Calculated properties

Within PBEsol + Boltzmann transport with a constant relaxation time, BaIr2B2 in I4/mmm (relaxed using the r2SCAN functional) (remark: the same calculation in r2SCAN missed its lab check on Hall coefficients for a constant mean free path) is found to have an ordinary R_H (B ∥ a, B → 0, 295 K) of -9.22 ×10⁻¹⁰ m³/C, an initial slope dρ_H/dB of the ordinary Hall resistivity at 295 K for B ∥ c (negative if electron-like) of 10.8 ×10⁻¹⁰ m³/C and a low-field ordinary Hall constant at 295 K, averaged over field directions (positive if hole-like) of -2.56 ×10⁻¹⁰ m³/C. Mo3Pt2N in P4132 (r2SCAN structure) was studied in r2SCAN + spin-orbit coupling + Boltzmann transport with a constant relaxation time (remark: the same calculation in r2SCAN missed its lab check on Hall coefficients for a constant mean free path), where its initial slope dρ_H/dB of the ordinary Hall resistivity at 295 K (negative if electron-like) equals -8.72 ×10⁻¹⁰ m³/C. SrSn4 in Cmcm (r2SCAN-relaxed structure, a < c < b) was studied in HSE06 + Boltzmann transport with a constant relaxation time (remark: the same calculation in r2SCAN missed its lab check on Hall coefficients for a constant mean free path), where its ordinary R_H (B ∥ a, B → 0, 295 K) equals 0.313 ×10⁻¹⁰ m³/C, its low-field ordinary Hall constant at 295 K for a field applied along the b direction (positive if hole-like) equals 0.957 ×10⁻¹⁰ m³/C, its initial slope dρ_H/dB of the ordinary Hall resistivity at 295 K for B ∥ c (negative if electron-like) equals -0.653 ×10⁻¹⁰ m³/C and its low-field ordinary Hall constant at 295 K, averaged over field directions (positive if hole-like) equals 0.206 ×10⁻¹⁰ m³/C. Within r2SCAN + Boltzmann transport with a constant mean free path, LaOs2 in P6_3/mmc (relaxed using the r2SCAN functional) (remark: this method missed its lab check; a component's sign depends on the scattering that is assumed; the bands' parts of the mean Hall coefficient nearly cancel, so unequal scattering could change even its sign) is found to have an ordinary R_H (B ∥ a, B → 0, 295 K) of -0.135 ×10⁻¹⁰ m³/C, an initial slope dρ_H/dB of the ordinary Hall resistivity at 295 K for B ∥ c (negative if electron-like) of -0.902 ×10⁻¹⁰ m³/C and a low-field ordinary Hall constant at 295 K, averaged over field directions (positive if hole-like) of -0.391 ×10⁻¹⁰ m³/C. high-pressure monoclinic NbS3 (r2SCAN cell and atomic positions, with c > a > b) was studied in LAK + Boltzmann transport with a constant relaxation time (remark: the same calculation in r2SCAN missed its lab check on Hall coefficients for a constant mean free path; without dispersion, so weakly bound layers or chains may lie too far apart; a component's sign depends on the scattering that is assumed; so anisotropic that a polycrystal's value can lie far from the mean; numerically unsure, as it hardly conducts in one direction), where its low-field ordinary Hall constant at 295 K, averaged over field directions (positive if hole-like) equals -20.4 ×10⁻¹⁰ m³/C. Li2AuGe in F-43m (r2SCAN structure) was studied in r2SCAN + Boltzmann transport with a constant relaxation time (remark: this method missed its lab check on Hall coefficients for a constant mean free path), where its initial slope dρ_H/dB of the ordinary Hall resistivity at 295 K (negative if electron-like) equals 1.90 ×10⁻¹⁰ m³/C. NiPd2Te2 in Ibam (r²SCAN meta-GGA geometry, axes labelled b, a, c from longest to shortest) was studied in r2SCAN + Boltzmann transport with a constant relaxation time (remark: this method missed its lab check on Hall coefficients for a constant mean free path; the mean Hall coefficient's sign depends on the scattering that is assumed), where its ordinary R_H (B ∥ a, B → 0, 295 K) equals 6.92 ×10⁻¹⁰ m³/C, its low-field ordinary Hall constant at 295 K for a field applied along the b direction (positive if hole-like) equals -2.27 ×10⁻¹⁰ m³/C, its initial slope dρ_H/dB of the ordinary Hall resistivity at 295 K for B ∥ c (negative if electron-like) equals 0.472 ×10⁻¹⁰ m³/C and its low-field ordinary Hall constant at 295 K, averaged over field directions (positive if hole-like) equals 1.71 ×10⁻¹⁰ m³/C. Within PBEsol + Boltzmann transport with a constant mean free path, Sr3Ir4Sn4 in I-43m (r2SCAN structure) (remark: the same calculation in r2SCAN missed its lab check; the mean Hall coefficient's sign depends on the scattering that is assumed) is found to have an initial slope dρ_H/dB of the ordinary Hall resistivity at 295 K (negative if electron-like) of 1.50 ×10⁻¹⁰ m³/C.